Calculations on the H-transfer step from adsorbed CH2CHCCH to the Rh(100) surface, CH2CHCCH* → CHCHCCH* + H* with harmonic transition-state theory on optB88-vdW//rev-vdW-DF2 (remark: the same calculation in rev-vdW-DF2 missed its lab check on barriers) yield a log10 of the forward rate constant in s⁻¹ at 200 °C of 9.5, a log10 of the forward rate constant in s⁻¹ at 300 °C of 10.2, a log10 of the forward rate constant in s⁻¹ at 400 °C of 10.6, a log10 of the backward rate constant in site⁻¹ s⁻¹ at 300 °C and unit coverages of 8.5 and a log10 of the reaction probability per incident gas molecule at 300 °C of 0.0.
With harmonic transition-state theory on optB88-vdW//rev-vdW-DF2, we obtain for CH2N(CH)CH2(ads) → CH2NCH2(ads) + CH(ads) on Pt(111) (remark: the same calculation in rev-vdW-DF2 missed its lab check on barriers) a log10 of the forward rate constant in s⁻¹ at 200 °C of 6.0, a log10 of the forward rate constant in s⁻¹ at 300 °C of 7.3, a log10 of the forward rate constant in s⁻¹ at 400 °C of 8.3 and a log10 of the backward rate constant in site⁻¹ s⁻¹ at 300 °C and unit coverages of 0.0.
With harmonic transition-state theory on RPBE//rev-vdW-DF2, we obtain for the reaction ZrBr2* + H* → ZrBr* + HBr* on Al-terminated D023-ZrAl3(110) a lg(k_f/s⁻¹) at 200 °C, site-normalised, unit coverages of -6.3, a lg(k_f/s⁻¹) at 300 °C, site-normalised, unit coverages of -2.9, a lg(k_f/s⁻¹) at 400 °C, site-normalised, unit coverages of -0.5 and a log10 of the backward rate constant in site⁻¹ s⁻¹ at 300 °C and unit coverages of 12.0.
Calculations on AlH(CH3)2Cl_ads → Al(CH3)2Cl_ads + H_ads on aluminum-terminated Ni2Al3(10-11) with harmonic transition-state theory on RPBE//rev-vdW-DF2 yield a log10 of the forward rate constant in s⁻¹ at 200 °C of 9.0, a log10 of the forward rate constant in s⁻¹ at 300 °C of 9.7, a log10 of the forward rate constant in s⁻¹ at 400 °C of 10.2 and a log10 of the backward rate constant in site⁻¹ s⁻¹ at 300 °C and unit coverages of 10.3.
With harmonic transition-state theory on optB88-vdW//rev-vdW-DF2, we obtain for the elementary step Co(CH3N(CH2)CH2CH2N(CH3)CH3)Cl2* ⟶ CoCl2* + CH3N(CH2)CH2CH2N(CH3)CH3* on Co/Si-terminated CoSi2(110) (remark: the same calculation in rev-vdW-DF2 missed its lab check on barriers) a log10 of the forward rate constant in s⁻¹ at 200 °C of 11.3, a log10 of the forward rate constant in s⁻¹ at 300 °C of 11.9, a log10 of the forward rate constant in s⁻¹ at 400 °C of 12.4 and a log10 of the backward rate constant in site⁻¹ s⁻¹ at 300 °C and unit coverages of 11.7.
With harmonic transition-state theory on RPBE//rev-vdW-DF2, we obtain for the surface reaction NiF2_ads → NiF_ads + F_ads on NiSi(010) terminated by both Ni and Si atoms (axis convention b < a < c) a log10 of the forward rate constant in s⁻¹ at 200 °C of 11.9, a log10 of the forward rate constant in s⁻¹ at 300 °C of 12.0, a log10 of the forward rate constant in s⁻¹ at 400 °C of 12.1 and a log10 of the backward rate constant in site⁻¹ s⁻¹ at 300 °C and unit coverages of -1.1.
With harmonic transition-state theory on r2SCAN+rVV10//rev-vdW-DF2, we obtain for the elementary step H2O* → OH* + H* on EtCp-covered Ir(211) (1.6 EtCp nm⁻²) (in-plane cell area 1.82 nm²) (remark: the same calculation in rev-vdW-DF2 missed its lab check on clean surfaces' barriers) a log10 of the forward rate constant in s⁻¹ at 200 °C of 8.4, a log10 of the forward rate constant in s⁻¹ at 300 °C of 9.2, a log10 of the forward rate constant in s⁻¹ at 400 °C of 9.7 and a log10 of the backward rate constant in site⁻¹ s⁻¹ at 300 °C and unit coverages of 1.4.
Calculations on the Co(CH2CHCH2)(CO)3* → Co(CH2CHCH2)(CO)2* + CO* step on a mixed Co/Si-terminated CoSi(100) slab carrying 2.6 co-adsorbed N(CH3)2 per nm² (in-plane cell area 1.56 nm²) with harmonic transition-state theory on optB88-vdW//rev-vdW-DF2 (remark: the same calculation in rev-vdW-DF2 missed its lab check on clean surfaces' barriers; an adsorbed state may be short-lived; may be too fast, as any rise to the separated fragments isn't counted) yield a log10 of the forward rate constant in s⁻¹ at 200 °C of 12.1, a log10 of the forward rate constant in s⁻¹ at 300 °C of 12.4 and a log10 of the forward rate constant in s⁻¹ at 400 °C of 12.5.
Calculations on *CH3CH2I → *CH3CHI + *H on Ru(0001) predosed with fluorine to 11.8 atoms nm⁻² (in-plane cell area 1.02 nm²) with harmonic transition-state theory on rev-vdW-DF2 (remark: this method missed its lab check on clean surfaces' barriers; the barrier may be far too high, as the path may not begin at the reactant's lowest pose) yield a log10 of the forward rate constant in s⁻¹ at 200 °C of -5.7, a log10 of the forward rate constant in s⁻¹ at 300 °C of -2.6, a log10 of the forward rate constant in s⁻¹ at 400 °C of -0.4, a log10 of the backward rate constant in site⁻¹ s⁻¹ at 300 °C and unit coverages of 10.6 and a log10(reaction probability per collision from the gas) at 300 °C, site blocking by the layer ignored of -8.0.
With harmonic transition-state theory on optB88-vdW//rev-vdW-DF2, we obtain for the reaction SiHCl3* → SiCl3* + H* on Si-terminated PtSi(011) (axes b < a < c) precovered with 3.8 CH3 per nm² (in-plane cell area 1.58 nm²) (remark: the same calculation in rev-vdW-DF2 missed its lab check on clean surfaces' barriers; may be too fast, as any rise to the separated fragments isn't counted) a log10 of the forward rate constant in s⁻¹ at 200 °C of 9.8, a log10 of the forward rate constant in s⁻¹ at 300 °C of 10.2, a log10 of the forward rate constant in s⁻¹ at 400 °C of 10.5 and a log10(reaction probability per collision from the gas) at 300 °C, site blocking by the layer ignored of -0.7.
With harmonic transition-state theory on RPBE//rev-vdW-DF2, we obtain for the reaction MoO2Cl2* → MoO2Cl* + Cl* on Mo(321) precovered with 7.2 CO per nm² (1.11 nm² cell) (remark: the layer rearranges into a higher form than its reference, and a lower one may exist; it may split as it lands; the barrier may be too high, as the path starts above the reactants' lowest state; the surface itself rearranges; may be too fast, as any rise to the separated fragments isn't counted) a log10 of the forward rate constant in s⁻¹ at 200 °C of 1.7, a log10 of the forward rate constant in s⁻¹ at 300 °C of 3.7 and a log10 of the forward rate constant in s⁻¹ at 400 °C of 5.1.
With harmonic transition-state theory on optB88-vdW//rev-vdW-DF2, we obtain for the reaction SiH2Cl2* → SiH2Cl* + Cl* on Si-terminated tetragonal WSi2(112) precovered with 4.0 N(CH3)2 per nm² (1.24 nm² cell) (remark: the same calculation in rev-vdW-DF2 missed its lab check on clean surfaces' barriers; the barrier may be too high, as the path starts above the reactants' lowest state) a log10 of the forward rate constant in s⁻¹ at 200 °C of -0.2, a log10 of the forward rate constant in s⁻¹ at 300 °C of 1.8, a log10 of the forward rate constant in s⁻¹ at 400 °C of 3.2, a log10 of the backward rate constant in site⁻¹ s⁻¹ at 300 °C and unit coverages of -3.6 and a log10(reaction probability per collision from the gas) at 300 °C, site blocking by the layer ignored of -10.4.
With harmonic transition-state theory on RPBE//rev-vdW-DF2, we obtain for the reaction MoBr4* → MoBr3* + Br* on Si-terminated hexagonal MoSi2(10-11) (remark: the surface itself rearranges; it probably has a faster way to split) a log10 of the forward rate constant in s⁻¹ at 200 °C of 11.7, a log10 of the forward rate constant in s⁻¹ at 300 °C of 11.9, a log10 of the forward rate constant in s⁻¹ at 400 °C of 12.0, a log10 of the backward rate constant in site⁻¹ s⁻¹ at 300 °C and unit coverages of 6.9 and a log10 of the reaction probability per incident gas molecule at 300 °C of 0.0.
With harmonic transition-state theory on RPBE//rev-vdW-DF2, we obtain for the Al(CH3)2Cl2 + RuCl3 → Ru(CH3)Cl3 + Al(CH3)Cl2 reaction with all species adsorbed on Al/Ru-terminated RuAl(110) (remark: a bond is so stretched that an adsorbate may be little more than its pieces; close to its periodic image, so may depend on the cell's size; only an estimate, as no saddle converged) a lg(k_f/s⁻¹) at 200 °C, site-normalised, unit coverages of 10.0, a lg(k_f/s⁻¹) at 300 °C, site-normalised, unit coverages of 10.3 and a lg(k_f/s⁻¹) at 400 °C, site-normalised, unit coverages of 10.5.
Calculations on the reaction Al(CH3CH(CH2)CH3)I* → AlI* + CH3CH(CH2)CH3* on Al/Cu-terminated η2-CuAl(001) (axes b < c < a) with harmonic transition-state theory on rev-vdW-DF2 (remark: this method missed its lab check on barriers) yield a log10 of the forward rate constant in s⁻¹ at 200 °C of 6.1, a log10 of the forward rate constant in s⁻¹ at 300 °C of 7.2, a log10 of the forward rate constant in s⁻¹ at 400 °C of 8.0 and a log10 of the backward rate constant in site⁻¹ s⁻¹ at 300 °C and unit coverages of 5.7.
With harmonic transition-state theory on rev-vdW-DF2, we obtain for MoBr4(a) → MoBr3(a) + Br(a) on Si-terminated Mo3Si(110) predosed to a coverage of 14.8 H atoms/nm² (in-plane cell area 1.35 nm²) (remark: this method missed its lab check on clean surfaces' barriers; the layer rearranges into a higher form than its reference, and a lower one may exist; an adsorbed state may be short-lived; may be too fast, as any rise to the separated fragments isn't counted) a log10 of the forward rate constant in s⁻¹ at 200 °C of 9.3, a log10 of the forward rate constant in s⁻¹ at 300 °C of 9.9 and a log10 of the forward rate constant in s⁻¹ at 400 °C of 10.3.
Calculations on the reaction Ni(tmeda)Cl2* → Ni(CH3N(CH2)CH2CH2N(CH3)CH3)Cl2* + H* on Al-terminated NiAl(100) (tmeda: tetramethylethylenediamine) with harmonic transition-state theory on RPBE//rev-vdW-DF2 (remark: the program warned about an electronic state; may be bound too weakly, as this method favours another spin; the barrier may be far too high, as the path may not begin at the reactant's lowest pose; it probably has a faster way to split) yield a log10 of the forward rate constant in s⁻¹ at 200 °C of 1.9, a log10 of the forward rate constant in s⁻¹ at 300 °C of 4.1, a log10 of the forward rate constant in s⁻¹ at 400 °C of 5.7, a log10 of the backward rate constant in site⁻¹ s⁻¹ at 300 °C and unit coverages of -2.9 and a log10 of the reaction probability per incident gas molecule at 300 °C of 0.0.
With harmonic transition-state theory on r2SCAN+rVV10//rev-vdW-DF2, we obtain for the reaction Ni(CH2CHCH2)(Cp)* → Ni(CH2CCH2)(Cp)* + H* on Si-terminated NiSi2(111) precovered with 5.2 CH3 per nm² (in-plane cell area 1.15 nm²) (remark: the same calculation in rev-vdW-DF2 missed its lab check on clean surfaces' barriers; DFT didn't follow the whole path; may be too fast, as any rise to the separated fragments isn't counted) a log10 of the forward rate constant in s⁻¹ at 200 °C of -4.8, a log10 of the forward rate constant in s⁻¹ at 300 °C of -1.6, a log10 of the forward rate constant in s⁻¹ at 400 °C of 0.7 and a log10(reaction probability per collision from the gas) at 300 °C, site blocking by the layer ignored of -13.2.
With harmonic transition-state theory on r2SCAN+rVV10//rev-vdW-DF2, we obtain for the reaction SiH2I2* → SiHI2* + H* on Si-terminated NbSi2(10-12) precovered with 9.1 Cl per nm² (1.53 nm² cell) (remark: the same calculation in rev-vdW-DF2 missed its lab check on clean surfaces' barriers; the surface itself rearranges; the layer rearranges into a lower form than its reference; it may split as it lands; the layer has a lower arrangement that the search missed; counts from the reactant's rearranged layer; the top may be too high, as its layer is in a higher form than the reactant's; the search may have missed a lower arrangement of the layer; may include a further rebuilding of the surface) a log10 of the forward rate constant in s⁻¹ at 200 °C of -8.1, a log10 of the forward rate constant in s⁻¹ at 300 °C of -4.4 and a log10 of the forward rate constant in s⁻¹ at 400 °C of -1.7.
With harmonic transition-state theory on rev-vdW-DF2, we obtain for the reaction AlH2(acac)* → AlH(acac)* + H* on Al/Cu-terminated θ-CuAl2(101) (acac: acetylacetonate) (remark: this method missed its lab check on barriers; the surface itself rearranges) a log10 of the forward rate constant in s⁻¹ at 200 °C of 11.4, a log10 of the forward rate constant in s⁻¹ at 300 °C of 11.6, a log10 of the forward rate constant in s⁻¹ at 400 °C of 11.8, a log10 of the backward rate constant in site⁻¹ s⁻¹ at 300 °C and unit coverages of 9.0 and a log10 of the reaction probability per incident gas molecule at 300 °C of 0.0.
With harmonic transition-state theory on r2SCAN+rVV10//rev-vdW-DF2, we obtain for the reaction TiCpCl3* + Si* → TiCpCl2* + SiCl* on Si/Ti-terminated Ti5Si3(0001) (remark: the same calculation in rev-vdW-DF2 missed its lab check on barriers; run without spin, with rev-vdW-DF2's change with spin added; the program warned about an electronic state) a lg(k_f/s⁻¹) at 200 °C, site-normalised, unit coverages of -4.4, a lg(k_f/s⁻¹) at 300 °C, site-normalised, unit coverages of -1.5 and a lg(k_f/s⁻¹) at 400 °C, site-normalised, unit coverages of 0.5.
With harmonic transition-state theory on r2SCAN+rVV10//rev-vdW-DF2, we obtain for the F-transfer step from adsorbed OCFO to the Cu(111) surface, OCFO* → CO2* + F* (remark: the same calculation in rev-vdW-DF2 missed its lab check on barriers) a log10 of the forward rate constant in s⁻¹ at 200 °C of 7.6, a log10 of the forward rate constant in s⁻¹ at 300 °C of 8.7, a log10 of the forward rate constant in s⁻¹ at 400 °C of 9.5 and a log10 of the backward rate constant in site⁻¹ s⁻¹ at 300 °C and unit coverages of 5.3.
Calculations on the reaction Si(CH3)3* → Si(CH3)2* + CH3* on Co(0001) with harmonic transition-state theory on r2SCAN+rVV10//rev-vdW-DF2 (remark: the same calculation in rev-vdW-DF2 missed its lab check on barriers) yield a log10 of the forward rate constant in s⁻¹ at 200 °C of 7.1, a log10 of the forward rate constant in s⁻¹ at 300 °C of 7.9, a log10 of the forward rate constant in s⁻¹ at 400 °C of 8.5 and a log10 of the backward rate constant in site⁻¹ s⁻¹ at 300 °C and unit coverages of 7.1.
With harmonic transition-state theory on rev-vdW-DF2, we obtain for the reaction HfH(cyclo[CCHCHCHCH])(NH)Cl* → HfH(cyclo[CCHCHCHCH])Cl* + NH* on Hf/N-terminated HfN(100) (remark: this method missed its lab check on barriers) a log10 of the forward rate constant in s⁻¹ at 200 °C of -4.4, a log10 of the forward rate constant in s⁻¹ at 300 °C of -1.3, a log10 of the forward rate constant in s⁻¹ at 400 °C of 0.8 and a log10 of the backward rate constant in site⁻¹ s⁻¹ at 300 °C and unit coverages of 10.4.